Simulation summary

Fd-3m MgIn2S4(100) on Fm-3m LiBr(100) | r2SCAN+rVV10 with HSE06 band edges | valence offset (film less substrate): -0.339 eV | conduction offset (film less substrate): -3.75 eV
CdSe/Zn0.4375Cd0.1875Mg0.375Se on Zn0.125Cd0.875Se(001) | HSE06 + spin-orbit coupling | electron barrier from the first layer into the second: 0.679 eV | hole barrier from the first layer into the second: 0.188 eV | calculated first layer's gap: 1.37 eV | calculated second layer's gap: 2.24 eV
Pnma Cr3C2(001) on I4mm BaSrTi2O6(110) [perovskite (100)] | r2SCAN+rVV10 (remark: this method failed a lab check: work of separation) | work of separation: 3.22 J/m²
rhombohedral ScAlCO (R-3m, rhombohedral) | DFT (r2SCAN) | formation energy: -1.9 eV/atom